unsupported 8-cation-layer Hf₀.₅Zr₀.₅O₂ (100) slab cleaved from the tetragonal P42/nmc phase, indexed with a = 3.6 Å, b = 3.6 Å, c = 5.2 Å, alternating Hf/Zr layers, coverage of 1 HF per 37 Å² surface cell on each side / PBEsol on r²SCAN+rVV10 geometries (remark: not checked against measurements; the bare film is only metastable; it may have no barrier to the lower form; only metastable) / [E(slab + n HF) − E(bare slab) − n E(HF)]/n -2.643 eV
free-standing (010) slab of polar orthorhombic (Pca21) ZrO₂ with 6 cation layers, P ∥ c, 1 × (O → NH) per face, 27 Å² cell / HSE06 on r²SCAN+rVV10 geometries (remark: not checked against measurements; the bare film is only metastable) / energy of reaction of the bare film with NH₃ to release H₂O, per O replaced by NH (exothermic if negative) 1.183 eV
unsupported 8-cation-layer HfO₂ (112) slab cleaved from the tetragonal P42/nmc phase, orientation given for a 3.6 × 3.6 × 5.2 Å bulk cell, excess oxygen bound as peroxide, 1 O per 36 Å² cell on each surface / one-shot HSE06 on r²SCAN+rVV10 orbitals and geometries (remark: not checked against measurements; the bare film is only metastable) / energy to add oxygen from O₂ to the adsorbate-free film as peroxide, per added atom (negative if downhill) -0.491 eV / ionization energy shift with respect to the bare film (referenced to the bulk band edge, average of both faces) 1.34 eV